First-principles data

When TaRuFeAl (space group F-43m, #216) is calculated with RPA@r²SCAN, the formation enthalpy is -0.6 eV per atom. We ran hybrid DFT (HSE06) on CuBa2Fe2N3 (space group C2/c, #15) and found that its formation enthalpy is -0.6 eV per atom. We ran DFT (r2SCAN) on Au2TlInS4 (space group P222_1, #17) (remark: doubtful: it includes the strain energy of another functional's geometry) and found that its formation enthalpy is -0.3 eV per atom. We ran BLYP on BaCu2O3 (space group Cmmm, #65) (remark: doubtful: it includes the strain energy of another functional's geometry) and found that its formation enthalpy is -1.4 eV per atom. When Ta2CrAg (space group P4/mmm, #123) is calculated with RPA@r²SCAN, the formation enthalpy is 0.3 eV per atom. We ran r²SCAN-L on Y3ScAl4 (space group Im-3m) (remark: doubtful: it includes the strain energy of another functional's geometry) and found that its formation enthalpy is -0.4 eV per atom. We ran PET-MAD-S 1.6+D3(BJ) (machine-learned potential) on AsS2 (space group C2, #5) and found that its formation enthalpy is -0.2 eV per atom. We ran hybrid DFT (HSE06) on RuAuF6 (space group R-3m, #166) (remark: doubtful: it includes the strain energy of another functional's geometry) and found that its formation enthalpy is -1.5 eV per atom. We ran hybrid DFT (HSE06) on calcium metavanadate (CaV2O6) (space group P-31m, #162) and found that its formation enthalpy is -2.6 eV per atom. In experiments on CaV2O6 (C2/m), the formation enthalpy is -2330 kJ/mol, or -2.683 eV/atom (298 K). When MgCu2SiS2Se2 (space group C2, #5) is calculated with PET-MAD-S 1.6 (machine-learned potential), the formation enthalpy is -0.8 eV per atom. When Cu2HgGeSe2Te2 (space group C2, #5) is calculated with DFT-PBEsol, the formation enthalpy is -0.1 eV per atom. When Mo5Ag2 (space group C2/m, #12) is calculated with DFT-PBEsol, the formation enthalpy is 0.4 eV per atom. We ran LAK on MgAu8 (space group I4/mmm, #139) (remark: doubtful: it includes the strain energy of another functional's geometry) and found that its formation enthalpy is -0.1 eV per atom. When EuMnAlIn2 (space group P4/mmm, #123) is calculated with DFT-PBEsol, the formation enthalpy is -0.1 eV per atom. We ran MACE-MPA-0 (machine-learned potential) on Cs4RhO4 (space group C2/m, #12) and found that its formation enthalpy is -1.2 eV per atom. We ran PET-OMat-S (machine-learned potential) on Li3NbS3Se (space group R3m) and found that its formation enthalpy is -1.1 eV per atom. We ran PBEsol+D3 on RbBaCl3 (space group R-3, #148) (remark: doubtful: it includes the strain energy of another functional's geometry) and found that its formation enthalpy is -2.6 eV per atom. We ran r²SCAN+D3(BJ) on Mg4BC (space group P-3m1, #164) (ordered P-3m1 structure with 0% unlike-atom pairs) (remark: doubtful: it includes the strain energy of another functional's geometry) and found that its formation enthalpy is 0.2 eV per atom. We ran BLYP on Ti3Mo2Cu (space group P-3m1, #164) (remark: doubtful: it includes the strain energy of another functional's geometry) and found that its formation enthalpy is -0.1 eV per atom. We ran SCAN+rVV10 on Ti4MoN5 (space group I4/mmm) (remark: doubtful: it includes the strain energy of another functional's geometry) and found that its formation enthalpy is -1.7 eV per atom. We ran DFT-PBEsol on CuMoSe4 (space group P-1, #2) (ordered P-1 structure with 67% unlike-atom pairs) and found that its formation enthalpy is -0.2 eV per atom. When SbGaSeTe2 (space group R3m, #160) is calculated with r²SCAN+rVV10 (remark: doubtful: it includes the strain energy of another functional's geometry), the formation enthalpy is -0.2 eV per atom. We ran DFT (r2SCAN) on Pb2CrWO6 (space group Fm-3m, #225) and found that its formation enthalpy is -1.9 eV per atom. When WHfTe4 (space group Cm, #8) is calculated with r²SCAN+SOC (remark: doubtful: it includes the strain energy of another functional's geometry), the formation enthalpy is -0.3 eV per atom. When SrPbMgH6 (space group P3m1, #156) is calculated with hybrid DFT (HSE06), the formation enthalpy is -0.1 eV per atom. When PbHg2ZnSe4 (space group R3m) is calculated with DFT (r2SCAN), the formation enthalpy is -0.4 eV per atom. When SrScPt2Ga2 (space group P-3m1, #164) is calculated with optB88-vdW, the formation enthalpy is -1.0 eV per atom. When CaAg2GeO4 (space group I222, #23) is calculated with SevenNet-0 (machine-learned potential), the formation enthalpy is -1.4 eV per atom. When ordered In0.5Al0.5P0.5As0.5 (space group I4_1md, #109) is calculated with DFT-PBEsol, the formation enthalpy is -0.1 eV per atom. When Pb5S2SeTe2 (space group R-3m) is calculated with TPSS (remark: doubtful: it includes the strain energy of another functional's geometry), the formation enthalpy is -0.5 eV per atom. We ran PBEsol+D3(BJ) on SrAu4Bi4 (space group I4/m) (remark: doubtful: it includes the strain energy of another functional's geometry) and found that its formation enthalpy is -0.2 eV per atom. We ran DFT-PBEsol on Pb7SnS8 (space group Fm-3m, #225) and found that its formation enthalpy is -0.5 eV per atom.